First-principles data

Crystal  Space group  Method  Permittivity at 633 nm (ε1)  Permittivity at 633 nm (ε2)
NiAl2Si  Pnma  DFT-r2SCAN  -0.74  30
orthorhombic LiCa4Ag3  Pmm2, orthorhombic  DFT-r2SCAN  -11  5.9
Ca2RhIr3Si4  P-4m2  DFT-r2SCAN  -6.4  16
monoclinic AgRhSe4  P2/m, monoclinic  DFT-r2SCAN  2.5  18
tetragonal SrMg2Rh2B  P4/mmm, tetragonal  DFT-r2SCAN  -0.47  11
rhombohedral NiCu3  R-3m, rhombohedral  DFT-r2SCAN  -12  16
tetragonal CaMn2Si2  I4/mmm, tetragonal  DFT-r2SCAN  17  23
monoclinic Pd2Pt3Sb2  C2/m, monoclinic  DFT-r2SCAN  -4.9  18